With optB88-vdW//r²SCAN+rVV10, we obtain for bis(ethylcyclopentadienyl)ruthenium adsorbed on a full inhibitor layer of trimethoxy(phenyl)silane (bound by SiPh(OMe)3 + H* → SiC8H11O2* + CH4O; 2.1 per nm²) on amorphous SiO<sub>2</sub> film surface with an areal OH density of 4.1/nm² (1.45 nm² periodic slab model) (remark: not checked against measurements; one patch of a glass that a learned potential made; the slab has a lower form) an adsorption energy for molecular (undissociated) adsorption, negative if favorable of -0.97 eV.

With optB88-vdW//r²SCAN+rVV10, we obtain for (diisopropylamino)silane adsorbed on a full inhibitor layer of butanethiol (bound by BuSH → C4H9* + S* + ½ H2; 2.7 per nm²), less one molecule per cell, on clean tungsten (110) surface (1.48 nm² periodic slab model) (remark: not checked against measurements) an adsorption energy for molecular (undissociated) adsorption, negative if favorable of -2.72 eV.

With HSE06-D3(BJ)//r²SCAN+rVV10, we obtain for Mo(CO)6 adsorbed on a full inhibitor layer of bis(dimethylamino)dimethylsilane (bound by SiMe2(NMe2)2 + H* → SiC4H12N* + C2H7N; 1.8 per nm²), less one molecule per cell, on amorphous Al<sub>2</sub>O<sub>3</sub> film surface with an areal OH density of 7.2/nm² (1.11 nm² periodic slab model) (remark: not checked against measurements; one patch of a glass that a learned potential made; the slab has a lower form) an adsorption energy for molecular (undissociated) adsorption, negative if favorable of -0.86 eV.

Calculations on HfCl4 adsorbed on a full inhibitor layer of acetylacetone (enol) (bound by Hacac + OH* → C5H7O2* + H2O; 3.3 per nm²) on amorphous HfO<sub>2</sub> film surface with an areal OH density of 6.7/nm² (1.19 nm² periodic slab model) with HSE06-D3(BJ)//r²SCAN+rVV10 (remark: not checked against measurements; one patch of a glass that a learned potential made; the adsorbed precursor has a lower state, perhaps behind a barrier) yield an adsorption energy for molecular (undissociated) adsorption, negative if favorable of -0.75 eV.

Calculations on tricarbonyl(trimethylenemethane)ruthenium adsorbed on a full inhibitor layer of HCOOH (bound by HCOOH → CHO2* + ½ H2; 5.6 per nm²), less one molecule per cell, on bare TiN(100) (1.78 nm² cell) with rev-vdW-DF2//r²SCAN+rVV10 (remark: not checked against measurements) yield an adsorption energy for molecular (undissociated) adsorption, negative if favorable of -0.84 eV.

Calculations on butanal adsorbed on amorphous Si<sub>3</sub>N<sub>4</sub>, surface groups: 4.3 NH<sub>2</sub>/nm² + 4.3 NH/nm² (1.16 nm² periodic slab model) with ωB97M-V//r²SCAN+rVV10 (remark: not checked against measurements; one patch of a glass that a learned potential made; the slab has a lower form) yield an adsorption energy for molecular (undissociated) adsorption, negative if favorable of -0.75 eV.

With rev-vdW-DF2//r²SCAN+rVV10, we obtain for butyltrihydroxysilane adsorbed on bare Ru(0001) (1.01 nm² cell) (remark: this method missed its lab check on desorption) an adsorption energy for molecular (undissociated) adsorption, negative if favorable of -1.33 eV.

Calculations on tetrakis(dimethylamido)molybdenum adsorbed on a full inhibitor layer of butanethiol (bound by BuSH → C4H9S* + ½ H2; 5.9 per nm²), less one molecule per cell, on clean molybdenum (110) surface (1.54 nm² periodic slab model) with optB88-vdW//r²SCAN+rVV10 (remark: not checked against measurements; its electronic state is in doubt) yield an adsorption energy for molecular (undissociated) adsorption, negative if favorable of -0.82 eV.